HSE06 hybrid DFT predicts that Gd incorporated on the Ga sublattice in corundum-type Ga2O3 (remark: this charge state isn't settled) has a d_min(Gd–O), q = +2 of 2.09 Å and a displacement of Gd from the lattice site in charge state +2 of 0.56 Å.

HSE06 hybrid DFT predicts that Gd on Ti's site in tetragonal BaTiO3 (P4mm) (remark: the perfect host is probably unstable at 0 K) has a d_min(Gd–O), q = +1 of 2.18 Å, a displacement of Gd from the lattice site in charge state +1 of 0.10 Å, a d_min(Gd–O), q = -1 of 2.19 Å and a displacement of Gd from the lattice site in charge state -1 of 0.08 Å.